First-principles data

r2SCAN+rVV10 predicts that amorphous hafnium scandium aluminum oxynitride (Sc/(Hf+Sc+Al) = 0.28, Al/(Hf+Sc+Al) = 0.05, N/(N+O) = 0.5) (remark: a learned potential made the glass) has a high-frequency relative permittivity (ε∞) of 5.82 and a static relative permittivity of 24.0. r2SCAN+rVV10 predicts that a-Zn₀.₄₉Ge₀.₂₂Hf₀.₁₇Sn₀.₁₂O₁.₅₁ (remark: a learned potential made the glass) has a high-frequency relative permittivity (ε∞) of 3.90 and a static relative permittivity of 13.8. r2SCAN+rVV10 gives amorphous silicon calcium oxynitride (Ca/(Si+Ca) = 0.32, N/(N+O) = 0.18) (remark: a learned potential made the glass) a high-frequency relative permittivity (ε∞) of 2.78 and a static relative permittivity of 8.26. r2SCAN+rVV10 gives a-Ga₀.₅₁Ge₀.₂₉W₀.₂O₁.₉₄ (remark: a learned potential made the glass; the cells have voids) a high-frequency relative permittivity (ε∞) of 3.18 and a static relative permittivity of 9.85. r2SCAN+rVV10 gives amorphous silicon boron oxynitride (B/(Si+B) = 0.34, N/(N+O) = 0.13) (remark: a learned potential made the glass; the cells have voids) a high-frequency relative permittivity (ε∞) of 2.28 and a static relative permittivity of 3.97. r2SCAN+rVV10 gives a-La₀.₅₁Ta₀.₄₉O₁.₉₉ (remark: a learned potential made the glass) a high-frequency relative permittivity (ε∞) of 4.20 and a static relative permittivity of 21.7. r2SCAN+rVV10 predicts that a-Ti₀.₇₉Al₀.₂₁O₁.₉ (remark: a learned potential made the glass) has a high-frequency relative permittivity (ε∞) of 5.00 and a static relative permittivity of 24.7. r2SCAN+rVV10 gives a-Zr₀.₃₇La₀.₃₁Al₀.₂₅Si₀.₀₇O₁.₇₂ (remark: a learned potential made the glass) a high-frequency relative permittivity (ε∞) of 3.94 and a static relative permittivity of 18.6. r2SCAN+rVV10 predicts that amorphous silicon-carbon-hydrogen (31 at.% Si, 51 at.% C and 18 at.% H, density 2.512 g/cm³) (remark: a learned potential made the glass) has a high-frequency relative permittivity (ε∞) of 6.99 and a static relative permittivity of 9.71. r2SCAN+rVV10 predicts that a-Hf₀.₆₁Ba₀.₃₉O₁.₆₁ (remark: a learned potential made the glass) has a high-frequency relative permittivity (ε∞) of 3.75 and a static relative permittivity of 16.9. r2SCAN+rVV10 gives amorphous silicon yttrium aluminum oxynitride (Y/(Si+Y+Al) = 0.3, Al/(Si+Y+Al) = 0.21, N/(N+O) = 0.32) (remark: a learned potential made the glass) a high-frequency relative permittivity (ε∞) of 3.45 and a static relative permittivity of 10.7. r2SCAN+rVV10 predicts that amorphous aluminum hafnium oxynitride (Hf/(Al+Hf) = 0.43, N/(N+O) = 0.05) (remark: a learned potential made the glass) has a high-frequency relative permittivity (ε∞) of 3.70 and a static relative permittivity of 13.5. r2SCAN+rVV10 gives amorphous Si oxynitride with 20% N (remark: a learned potential made the glass) a high-frequency relative permittivity (ε∞) of 2.59 and a static relative permittivity of 4.91. r2SCAN+rVV10 predicts that amorphous hafnium aluminum oxynitride (Al/(Hf+Al) = 0.42, N/(N+O) = 0.35) (remark: a learned potential made the glass) has a high-frequency relative permittivity (ε∞) of 4.64 and a static relative permittivity of 18.2. r2SCAN+rVV10 predicts that a-S₀.₄₉Ge₀.₄₆Te₀.₀₅ (remark: a learned potential made the glass) has a high-frequency relative permittivity (ε∞) of 8.87 and a static relative permittivity of 16.3. r2SCAN+rVV10 gives a-Zn₀.₅₃Sn₀.₃₈Ga₀.₀₉O₁.₄₂ (remark: a learned potential made the glass) a high-frequency relative permittivity (ε∞) of 4.17 and a static relative permittivity of 15.1. r2SCAN+rVV10 predicts that a-Hf₀.₇Y₀.₂₂Sr₀.₀₈O₁.₈₁ (remark: a learned potential made the glass) has a high-frequency relative permittivity (ε∞) of 4.15 and a static relative permittivity of 20.5. r2SCAN+rVV10 gives a-Ta2O5-Al2O3-ZrO2-HfO2 (26.9 mol% ZrO2, 23.9 mol% HfO2 and 17.2 mol% Al2O3, balance Ta2O5) (remark: a learned potential made the glass) a high-frequency relative permittivity (ε∞) of 4.09 and a static relative permittivity of 17.0. r2SCAN+rVV10 predicts that a-Ti₀.₅Nb₀.₃₂La₀.₁₈O₂.₀₇ (remark: a learned potential made the glass) has a high-frequency relative permittivity (ε∞) of 4.82 and a static relative permittivity of 25.5. r2SCAN+rVV10 predicts that a-Ta₀.₅₈Bi₀.₂₅Zn₀.₀₉Al₀.₀₈O₂.₀₄ (remark: a learned potential made the glass) has a high-frequency relative permittivity (ε∞) of 4.45 and a static relative permittivity of 23.9. r2SCAN+rVV10 predicts that a-Zr₀.₄₄La₀.₂₂Al₀.₂Hf₀.₁₄O₁.₇₉ (remark: a learned potential made the glass) has a high-frequency relative permittivity (ε∞) of 4.15 and a static relative permittivity of 21.2. r2SCAN+rVV10 predicts that amorphous Hf56Ti44 oxide (remark: a learned potential made the glass) has a high-frequency relative permittivity (ε∞) of 4.82 and a static relative permittivity of 22.2. r2SCAN+rVV10 gives a-Te₀.₄₉Se₀.₂₄Ge₀.₂₂Sb₀.₀₅ (remark: a learned potential made the glass) a high-frequency relative permittivity (ε∞) of 12.1 and a static relative permittivity of 21.4. r2SCAN+rVV10 predicts that a-SnInZnOx (Sn:In:Zn = 42:37:21) (remark: a learned potential made the glass) has a high-frequency relative permittivity (ε∞) of 4.35 and a static relative permittivity of 16.5. r2SCAN+rVV10 gives amorphous Ge21Sb6Se73 (remark: a learned potential made the glass) a high-frequency relative permittivity (ε∞) of 7.19 and a static relative permittivity of 11.4. r2SCAN+rVV10 gives amorphous Ge27Te36Se27S10 (remark: a learned potential made the glass) a high-frequency relative permittivity (ε∞) of 10.1 and a static relative permittivity of 16.1. r2SCAN+rVV10 predicts that amorphous Sb42Te58 (remark: a learned potential made the glass) has a high-frequency relative permittivity (ε∞) of 20.3 and a static relative permittivity of 60.4. r2SCAN+rVV10 gives a-GaSnInOx (Ga:Sn:In = 40:40:20) (remark: a learned potential made the glass) a high-frequency relative permittivity (ε∞) of 4.13 and a static relative permittivity of 13.7. r2SCAN+rVV10 predicts that amorphous Sb21Si15Te64 (remark: a learned potential made the glass) has a high-frequency relative permittivity (ε∞) of 13.7 and a static relative permittivity of 32.3. r2SCAN+rVV10 predicts that amorphous Ge29Si24Te31Se16 (remark: a learned potential made the glass) has a high-frequency relative permittivity (ε∞) of 12.6 and a static relative permittivity of 17.8. r2SCAN+rVV10 gives a-ZnInOx (Zn:In = 69:31) (remark: a learned potential made the glass) a high-frequency relative permittivity (ε∞) of 4.54 and a static relative permittivity of 13.6. r2SCAN+rVV10 predicts that amorphous Al54Hf41Ta5 oxide (remark: a learned potential made the glass) has a high-frequency relative permittivity (ε∞) of 3.62 and a static relative permittivity of 14.5.